HISS predicts that Hg on Si's site in 4H-SiC (P63mc) (on the hexagonal site of Si, net spin 2 μB at charge 0 and 1 μB at charge -1) (remark: such values missed their lab check) has an emission linewidth at 0 K for electron capture by the 0 charge state of 0.34 eV and an emission FWHM at 0 K for hole capture in charge state -1 of 0.31 eV. HSE06 hybrid DFT gives a nearest-neighbor Ag_Si–H_i pair in c-Si (net magnetization 1 μB (q = -1), 0 μB (q = -2)) (remark: one charge would lose its carrier to a band; this level is far from its measurements; such values missed their lab check) an emission FWHM at 0 K for hole capture in charge state -2 of 0.11 eV. DD-r²SCAN predicts that a nearest-neighbor Bi_Ge–V_Ge pair in alpha-Ge (net magnetization 1 μB (q = -2), 0 μB (q = -3)) (remark: depends on the cell's size; such values missed their lab check) has an emission linewidth at 0 K for electron capture by the -2 charge state of 0.06 eV and an emission FWHM at 0 K for hole capture in charge state -3 of 0.04 eV. DD-r²SCAN predicts that Ge_N in β-Si3N4 (P63/m) (at the N site with 3 Si neighbors (average distance 1.74 Å), spin moment 0 μB in the +3 charge state and 1 μB in the +2 charge state, with the +2 charge state in a metastable structure) (remark: it has rearranged away from the named sites; one charge is never the lowest (negative U); such values missed their lab check) has an emission linewidth at 0 K for electron capture by the +3 charge state of 0.52 eV. HSE06 hybrid DFT predicts that Ir_In in zinc-blende InP (F-43m) (net magnetization 0 μB (q = +2), 1 μB (q = +1)) (remark: such values missed their lab check) has an emission linewidth at 0 K for electron capture by the +2 charge state of 0.14 eV. HSE06 hybrid DFT gives As_O in monoclinic HfO2 (O site in a shell of 3 Hf, mean radius 2.08 Å, charge states 0 and -1 with net moments of 1 μB and 0 μB respectively) (remark: one charge is never the lowest (negative U); the host also self-traps holes; such values missed their lab check) an emission FWHM at 0 K for hole capture in charge state -1 of 0.49 eV. DD-r²SCAN predicts that Ru_Al in w-AlN (net magnetization 1 μB (q = +2), 0 μB (q = +1)) (remark: such values missed their lab check) has an emission linewidth at 0 K for electron capture by the +2 charge state of 0.55 eV and an emission FWHM at 0 K for hole capture in charge state +1 of 0.52 eV. HSE06 hybrid DFT predicts that interstitial Mo in wurtzite GaN (P63mc) (net spin 2 μB at charge +4 and 3 μB at charge +3, in a metastable form at charge +4) (remark: such values missed their lab check) has an emission linewidth at 0 K for electron capture by the +4 charge state of 0.46 eV. HISS predicts that a nearest-neighbor C_Si–V_Si pair in zinc-blende SiGe (ordered-alloy cell, N↑ − N↓ equivalent to 1 μB with defect charge +1 and 0 μB with defect charge 0) (remark: the same atoms are lower as another defect; the spin is unsure; may be a broken-symmetry spin state; such values missed their lab check) has an emission linewidth at 0 K for electron capture by the +1 charge state of 0.09 eV and an emission FWHM at 0 K for hole capture in charge state 0 of 0.09 eV. DD-r²SCAN predicts that V_O in HfZrO4 (Pc) (2Hf+2Zr-coordinated O site (mean 2.19 Å), net spin polarization 1 μB in the +1 charge state and 0 μB in the 0 charge state, +1 state taken in its metastable configuration) (remark: the host also self-traps holes; such values missed their lab check) has an emission FWHM at 0 K for hole capture in charge state 0 of 0.49 eV. HISS gives a nearest-neighbor As_Si–V_O pair in α-quartz SiO2 (P3221) (net magnetization 1 μB (q = 0), 0 μB (q = -1)) (remark: such values missed their lab check) an emission linewidth at 0 K for electron capture by the 0 charge state of 0.61 eV and an emission FWHM at 0 K for hole capture in charge state -1 of 0.61 eV. HSE06 hybrid DFT gives Ir_Ga in CuAu-I ordered InGaAs2 (P-4m2) (net magnetization 0 μB (q = +2), 1 μB (q = +1)) (remark: such values missed their lab check) an emission linewidth at 0 K for electron capture by the +2 charge state of 0.11 eV.